First-principles data

compound, case, method, outward normal displacement of Ru at t = 14.19 fs [Å], outward normal displacement of Ru at t = 26.07 fs [Å], outward normal displacement of Ru at t = 40.78 fs [Å], outward normal displacement of Ru at t = 53.41 fs [Å], outward normal displacement of Ru at t = 69.92 fs [Å], outward normal displacement of Ru at t = 89.43 fs [Å]
clean Ru(10-10) surface, "recoil ejection of Ru from the surface, kick along the outward normal to Ru, 10 Ru-Ru bonds to the surface, 0.68 Å below the highest atom, 0.92 nm² cell at 0 K, one trajectory at 8.884 eV recoil", r²SCAN molecular dynamics, 0.57, 1.02, 1.56, 2.01, 2.54, 3.07